{"compound": "GaSiGe2C3N", "space_group": "Pm", "method": "LDA", "remark": "doubtful: it includes the strain energy of another functional's geometry", "enthalpy of formation [eV per atom]": -0.04}
{"compound": "cubic MoMn2Ga", "space_group": "Fm-3m", "method": "AM05", "enthalpy of formation [eV per atom]": -0.12}
{"compound": "hexagonal CeNiCd", "space_group": "P-62m", "method": "GGA-PBEsol", "enthalpy of formation [eV per atom]": -0.25}
{"compound": "TaPtTe4", "space_group": "P2/m", "method": "r2SCAN+D3(BJ)", "enthalpy of formation [eV per atom]": -0.29}
{"compound": "tetragonal Pb2BeSTe2", "space_group": "I4/mmm", "method": "r²SCAN", "enthalpy of formation [eV per atom]": -0.27}
{"compound": "hexagonal CaNiO3", "space_group": "P63mc", "method": "r²SCAN", "enthalpy of formation [eV per atom]": -1.87}
{"compound": "orthorhombic WAu5", "space_group": "Cmmm", "method": "r²SCAN", "enthalpy of formation [eV per atom]": 0.40}
{"compound": "monoclinic Al2Ga2S5Se", "space_group": "C2", "method": "GGA-PBEsol", "enthalpy of formation [eV per atom]": -0.79}
{"compound": "Ti3Mo2", "space_group": "R-3m", "method": "MACE-MPA-0 (machine-learned potential)", "enthalpy of formation [eV per atom]": -0.11}
{"compound": "tetragonal ZrIr2Au", "space_group": "P4/mmm", "method": "r²SCAN", "enthalpy of formation [eV per atom]": -0.63}
{"compound": "MgC4O4", "space_group": "I41/amd", "method": "MACE-MPA-0 (machine-learned potential)", "enthalpy of formation [eV per atom]": -1.10}
{"compound": "hexagonal CaCuAs", "space_group": "P63/mmc", "method": "vdW-DF2", "enthalpy of formation [eV per atom]": -0.84}
{"compound": "CaZn2O3", "space_group": "Pmmn", "method": "PBEsol+D3", "remark": "doubtful: it includes the strain energy of another functional's geometry", "enthalpy of formation [eV per atom]": -1.95}
{"compound": "BaNi2Ge", "space_group": "P63/mmc", "method": "GGA-PBEsol", "enthalpy of formation [eV per atom]": -0.39}
{"compound": "tetragonal MgCd2WN4", "space_group": "I-42m", "method": "PET-MAD-S 1.6 (machine-learned potential)", "enthalpy of formation [eV per atom]": -0.41}
{"compound": "trigonal HgMg2S2Te", "space_group": "P3m1", "method": "LDA", "enthalpy of formation [eV per atom]": -0.94}